Simulation summary

Ta3Ru intermetallic (space group Immm)
functional: r2SCAN+SOC
D(E) averaged from about 0.2 eV below to about 0.2 eV above E_F: 0.482 states/eV per atom
mean Fermi velocity ⟨v_F⟩: 5.125 10⁵ m/s
ΔE (vs. P4/mmm phase): 28.75 meV per atom

Hf2V3Co intermetallic (space group R-3m)
functional: GGA-PBEsol
D(E) averaged from about 0.2 eV below to about 0.2 eV above E_F: 0.820 states/eV per atom
Hill shear modulus: 63.03 GPa
VRH-averaged elastic modulus E: 169.1 GPa
C11: 249.0 GPa
C12: 123.3 GPa
C13: 150.7 GPa